Formula	System	Method	Remark	Lower limit of log10 of the uptake-rate ratio Ru(0001)/ZrO$_2$ at 150 °C	Lower limit of log10 of the uptake-rate ratio Ru(0001)/ZrO$_2$ at 250 °C	Lower limit of log10 of the uptake-rate ratio Ru(0001)/ZrO$_2$ at 350 °C	Upper bound on log10 of the uptake-rate ratio, Ru(0001) to ZrO$_2$, at 150 °C	Upper bound on log10 of the uptake-rate ratio, Ru(0001) to ZrO$_2$, at 250 °C	Upper bound on log10 of the uptake-rate ratio, Ru(0001) to ZrO$_2$, at 350 °C
bare Ru(0001) versus hydroxylated monoclinic ZrO2(-111), with 4.5 bridging OH per nm²	initial uptake of tricarbonyl(1,3-cyclohexadiene)ruthenium with no inhibitor, precursor at 10 Pa	transition-state theory on optB88-vdW//r2SCAN+rVV10 (no better than guessing on published processes)	r2SCAN+rVV10 missed its lab check on sticking probabilities; first steps on ideal surfaces, not a film's selectivity; the limits are for a further step that takes 1 s or no time; this approach missed its lab check on selectivity; uptake on Ru(0001) may be too high	8.4	8.2	8.0	11.0	10.0	9.2